Simulation summary

Ta₂VO₆ (C2/m), Vac_Ta⁰ defect, 36-atom host supercell by DFT (PBEsol) -> net spin magnetization integrated over the cell 7 Bohr magnetons, maximum local spin moment 1.466 Bohr magnetons
GaAl₄BN₆ (P3), O_N defect (site 1 of 4), 1-in-18 replacement by rSCAN (remark: doubtful: it includes the strain energy of another functional's geometry) -> substitution energy -0.3 eV
Hf6FeSe2 (P31m) by HSE06 hybrid DFT -> electronic density of states near the Fermi level (within about 0.4 eV) 0.429 states/eV per atom
HfW2O8 (P-3m1), Ta substituting for W, 1 in 6 by DD-r2SCANH -> net spin magnetization integrated over the cell 1 Bohr magnetons, maximum local spin moment 0.771 Bohr magnetons
ordered Ga₀.₂₅Al₀.₇₅As (I4̄2m), V_As⁰ defect, 32 atoms per supercell, pure elements as reference by MS2 (remark: doubtful: it includes the strain energy of another functional's geometry) -> energy of formation 4.2 eV
Pb₂CGe (R3m) by DFT (PBEsol) -> electronic density of states near the Fermi level (within about 0.4 eV) 0.278 states/eV per atom
Nb₆Mo₅Al(001) slab (Immm), film thickness 6.8 Å by HSE06 hybrid DFT -> computed E_gap 0.0 eV
Nb3MoCo8 (Cm), neutral Co vacancy (site 2 of 6), 36-atom cell by SOGGA -> electronic density of states near the Fermi level (within about 0.4 eV) 1.463 states/eV per atom